crystal	case	functional	remark	height of the monolayer's topmost atom above that of the uncoated surface, excluding hydrogen atoms [Å]
clean rutile SnO2 (110) surface	ordered monolayer of the amine C18H39N (R-NH2 → RNH2*, R = octadecyl), 2.33 molecules/nm², 1 per cell	rev-vdW-DF2	this kind of calculation missed its lab check; sensitive to the slab's thickness	10.0